{"compound": "HfO2 (hafnium(IV) oxide)", "space_group": "Pbcn", "system": "(010) face, slab thickness = 11.4 Å", "method": "HSE06", "IP [eV]": 7.9}
{"compound": "Tl2SeCl2Br4", "space_group": "I4/m", "system": "(101) face, slab thickness = 5.8 Å", "method": "HSE06", "IP [eV]": 7.2}